Simulation summary

| Compound | Symmetry | Functional | Sr-4d N(EF) per eV per Sr atom | Pt-5d N(EF) per eV per Pt atom | O-2p N(EF) per eV per O atom |
|---|---|---|---|---|---|
| rhombohedral LiSr₃PtO₆ | R-3c | r2SCAN meta-GGA | 0.067 | 1.97 | 0.53 |